Simulation summary

CsTaS3 (P63/mmc) was studied in HSEsol, where its formation energy from the elements equals -1.25 eV atom⁻¹.
cubic HfOsSi (F-43m, #216) was studied in LDA, where its formation energy from the elements equals -0.28 eV atom⁻¹.
rhombohedral Lu2HfRe5Al (R-3m, #166) was studied in r2SCAN, where its formation energy from the elements equals -0.41 eV atom⁻¹.
Within r2SCAN, YPdPt2 (P4/mmm) is found to have a formation energy from the elements of -1.01 eV atom⁻¹.
Within r2SCAN+rVV10, monoclinic Ca2BN2(N3) (C2/m, #12) is found to have a formation energy from the elements of -0.88 eV atom⁻¹.
γ-Cd(OH)2 was studied in r2SCAN+rVV10, where its formation energy from the elements equals -1.19 eV atom⁻¹. In the lab, Cd(OH)2 (phase not stated) shows a formation enthalpy of -133.26 kcal/mol, or -1.1557 eV/atom (298 K, active form).
tetragonal Mn2OF2 (I-42d, #122) was studied in r2SCAN+U, where its formation energy from the elements equals -2.53 eV atom⁻¹.
Within r2SCAN+rVV10, trigonal Ta9C3P2S3 (P3m1, #156) is found to have a formation energy from the elements of -0.89 eV atom⁻¹.